| Compound | Symmetry | System | Theory | Remark | γ_surf [J/m²] |
|---|---|---|---|---|---|
| Mg6CuZn (100) surface | I4/mmm, No. 139 | 6.6 Å film | PET-MAD-S 1.6 (machine-learned potential) | - | 0.86 |
| CsFeGaF6 (11-20) surface | P312, No. 149 | 10.8 Å film | HSE | - | 0.31 |
| Mg4Sc3Ag | P4/mmm | (110) surface, 4.9 Å film | SevenNet-l3i5 (machine-learned potential) | - | 0.72 |
| Ag2Te3 (010) surface | Immm, No. 71 | 13.0 Å film | r²SCAN | - | 0.45 |
| VW5Mo6 (001) surface | Immm, No. 71 | 6.6 Å film | PET-OMAD-S (machine-learned potential) | - | 3.29 |
| Y6C2N (010) surface | C2/m, No. 12 | 7.1 Å film | r²SCAN | - | 1.37 |
| Pt5Cu2Ga (100) surface | Pbam, No. 55 | 8.1 Å film | HSE | doubtful: it includes the strain energy of another functional's geometry | 1.95 |
| TaNb2Al (110) surface | P4/mmm, No. 123 | 9.5 Å film | r2SCAN+SOC | - | 2.28 |
| La3GaO | P4/mmm | (110) surface, 5.3 Å film | r²SCAN | - | 0.69 |
| TiRuIrAl (110) surface | F-43m, No. 216 | 8.5 Å film | DFT-LDA | doubtful: it includes the strain energy of another functional's geometry | 2.93 |
| Ta5Ga3 (101) surface | I4/mcm, No. 140 | 11.3 Å film | PET-OMat-S (machine-learned potential) | - | 2.10 |
| UCuPO | P4/nmm | (100) surface, 3.7 Å film | MACE-MPA-0 (machine-learned potential) | - | 1.03 |
| Sc4PdNi3 (10-10) surface | R-3m, No. 166 | 6.5 Å film | HSE | doubtful: it includes the strain energy of another functional's geometry | 1.52 |
| WSb2S (110) surface | C2/m, No. 12 | 6.3 Å film | PET-OMat-S (machine-learned potential) | - | 0.73 |
| MgLaSn (100) surface | I4/mmm, No. 139 | 9.1 Å film | HISS | doubtful: it includes the strain energy of another functional's geometry | 1.13 |
| IrAg2CuAl4 (11-20) surface | P3m1, No. 156 | 4.2 Å film | r²SCAN | - | 1.27 |
| ZrTa2C3 (010) surface | C2/c, No. 15 | 9.6 Å film | GGA-PBEsol | - | 3.42 |
| Nb2V2C3 | C2/m | (001) surface, 10.0 Å film | r2SCAN+SOC | doubtful: it includes the strain energy of another functional's geometry | 2.36 |
| Na2Li2IrO4 (001) surface | C2/m, No. 12 | 6.0 Å film | MACE-MPA-0 (machine-learned potential) | - | 0.36 |
| MgZn2Se3 (100) surface | I-4m2, No. 119 | 6.1 Å film | GGA-PBEsol | - | 0.47 |
| Ba2Rh | P-3m1 | (11-20) surface, 4.4 Å film | HSE | doubtful: it includes the strain energy of another functional's geometry | 0.27 |
| Pd8In (110) surface | I4/mmm, No. 139 | 5.9 Å film | r²SCAN | - | 1.70 |
| Cd5HgO6 | C2/m | (010) surface, 15.0 Å film | GGA-PBEsol | - | 1.35 |
| CrNi2 (001) surface | I4/mmm, No. 139 | 10.7 Å film | MEAM (force field) | - | 1.76 |